Calculated properties

Task: estimate the GGA-PBEsol result for ZnCd3Hg6S4Te6 (space group Pm).
Answer: ΔE$_{mix}$ vs. R3m Cd$_{2}$Hg$_{3}$S$_{2}$Te$_{3}$ and R3m Zn$_{2}$Hg$_{3}$S$_{2}$Te$_{3}$ -8.059 meV/atom